Calculations on the etch step (*O)3SiF + COF2(g) → (*O)2SiF2 + *OCOF (COF2 breaking the Si-O back bond) on (101) face of low cristobalite (SiO$_2$) bearing 4.9 F atoms per nm² (1.63 nm² cell) with HSE06-D3(BJ)//r2SCAN+rVV10 with a ωB97M-V cluster correction (remark: r2SCAN+rVV10 missed its lab check on barriers) yield an activation barrier (from the adsorbed state) of 2.09 eV, a transition-state energy (relative to the separated reactants) of 1.85 eV, a reverse barrier of 1.55 eV and an overall barrier (largest rise from any state to a later one) of 2.09 eV. With DD-RSH-CAM, we obtain for H on Se's site in monoclinic As2Se3 (P21/c) (on the 4e site with 2 As neighbours at a mean 2.41 Å) (remark: this method missed its lab check) a highest stable charge of 1 e and a lowest stable charge of -1 e. With LDA + Landauer transport, we obtain for the Σ25 (534)[11-2] symmetric tilt grain boundary in CsCl-type RuAl (remark: the same calculation in r2SCAN missed its lab check on pure metals' clean boundaries; its magnetic state is unsure) a specific resistance of one spin channel alone (spin up) of 2.16 fΩ m² and a specific resistance of one spin channel alone (spin down) of 2.16 fΩ m². Calculations on the reaction MoO2Cl2 → MoO2Cl2* (between the inhibitors) at a full inhibitor layer of butylamine (bound by BuNH2 → C4H10N* + ½ H2; 5.9 per nm²) on clean (110) surface of molybdenum (1.54 nm² cell, gas at 10 Pa) with transition-state theory on optB88-vdW//r2SCAN+rVV10 (remark: not checked against measurements; from a constrained structure, not a true saddle; the adsorbed precursor is ionized, so this holds only at about one per cell; the inhibitors move aside, over an unknown barrier; the top may be a constrained point on the way into the layer; with estimated vibrations) yield a log10 of the net rate per site in s⁻¹, ignoring competing reactions (250 °C) of -16.2, a log10 of the net rate per site in s⁻¹, ignoring competing reactions (400 °C) of -12.7 and a log10 of the net rate per site in s⁻¹, ignoring competing reactions (550 °C) of -10.4. Calculations on the Pd$_{\mathrm{Ta}}$ defect in Ta (Im$\bar{3}$m) with RPBE (remark: the same calculation in PBEsol missed its lab check) yield an isotropic principal value of the elastic dipole (positive if it expands the crystal) of -4.2 eV. With HSE06 (partly with r2SCAN force constants) + T-matrix, we obtain for the Ba$_{\mathrm{Al}}$ defect in wurtzite AlN (P6$_3$mc) (charge -1) (remark: not checked against measurements; the defect's scattering is probably a little low; a weak resonance can come from the cell's size; from a small supercell, whose images affect the defect strongly) a resonant phonon-scattering frequency of 2.6 THz. With DFT-HSE06, we obtain for F$_{\mathrm{C}}$-V$_{\mathrm{Si}}$ in 4H-SiC (4H polytype, charge +1, spin 1, on the hexagonal site of Si and the quasi-cubic site of C, about Cs symmetry, nucleus: C with 3 Si at 1.83 Å, with the most spin, mean of 3 alike) a principal ¹³C hyperfine value (smallest in size) of 44.9 MHz, a principal ¹³C hyperfine value (middle in size) of 45.6 MHz, a principal ¹³C hyperfine value (largest in size) of 115 MHz and a core-polarization part of the isotropic ¹³C hyperfine coupling of -26.2 MHz. Calculations on the Ta$_{\mathrm{Zr}}$ defect in ZrHfO$_4$ (P$\bar{1}$) (an ordered alloy) with G0W0 from r2SCAN + r2SCAN relaxation energies (remark: spin-orbit coupling matters here, and is left out; less sure for a partly filled d or f shell; the host's gap may be too narrow; not converged with the cell's size; not checked against measurements) yield a transition level above valence band (+1/0) of 4.73 eV. With r2SCAN molecular dynamics, we obtain for one impact of a neutral 5 eV Ar atom on C(0001) (graphite) (incident at 60° from the normal, on a line that passes 1.74 Å from C at the top and 1.03 Å from C at the top, slab at 0 K, depths below the host's highest atom, negative above it) (remark: one trajectory, not a mean) a depth of the projectile (at 88.4 fs) of -2.37 Å, a depth of the projectile (at 119.6 fs) of -2.80 Å, a depth of the projectile (at 135.2 fs) of -3.06 Å, a depth of the projectile (at 150.7 fs) of -3.32 Å and a depth of the projectile (at 181.9 fs) of -3.84 Å. With DFT-r2SCAN, we obtain for Mg on B's site in BN (F-43m) (charge +1, 2 unpaired electrons) (remark: rough, as its spin state depends on the k-points; sensitive to a small gap between the defect's levels) a stretching force constant between Mg and N (the nearest N) of 20.9 eV/Å² and a stretching force constant between Mg and N (the 2nd to 4th nearest N) of 16.1 eV/Å². Calculations on gaseous RuBr3⁺ (triplet, cation of: ruthenium tribromide) with PBE0-D3(BJ)//ωB97X-D3(BJ) (remark: the singlet is spin-contaminated, so the true gap is probably about twice this; a ground state's spin is unsure) yield an electronic energy of the singlet relative to the triplet of 0.30 eV. With transition-state theory on ωB97M-V//r2SCAN+rVV10, we obtain for (tert-butyl)(dimethylamino)dimethylsilane adsorbed on amorphous HfO$_2$ with 6.7×10¹⁴ OH/cm² (1.19 nm² cell) (remark: not checked against measurements; one patch of a glass that a learned potential made) a Arrhenius activation energy of molecular desorption (250 °C) of 1.11 eV, a log10 of the rate constant of molecular desorption in s⁻¹ (150 °C) of 6.0, a log10 of the rate constant of molecular desorption in s⁻¹ (250 °C) of 8.6, a log10 of the rate constant of molecular desorption in s⁻¹ (350 °C) of 10.3 and a log10 of the rate constant of molecular desorption in s⁻¹ (450 °C) of 11.5.